Computed values

Within r2SCAN+rVV10, MoSeS (space group P-3m1, #164) is found to have a mean Bader charge (Mo) of 1.19 e, a mean Bader charge (Se) of -0.52 e and a mean Bader charge (S) of -0.67 e.
Within r2SCAN+rVV10, C₁₈H₂₀CuN₂O₄ (space group P-1, #2) is found to have a mean Bader charge (N) of -0.71 e, a mean Bader charge (H) of 0.10 e, a mean Bader charge (Cu) of 1.14 e, a mean Bader charge (C) of 0.12 e and a mean Bader charge (O) of -1.00 e.
NiCrV₂ (space group P4/mmm, #123) was studied in r²SCAN, where its mean Bader charge (V) equals 0.71 e, its mean Bader charge (Cr) equals -0.40 e and its mean Bader charge (Ni) equals -1.03 e.
Within r²SCAN, C5A3 (Al₆Ca₅O₁₄) is found to have a mean Bader charge (Ca) of 1.60 e, a mean Bader charge (Al) of 2.55 e and a mean Bader charge (O) of -1.67 e.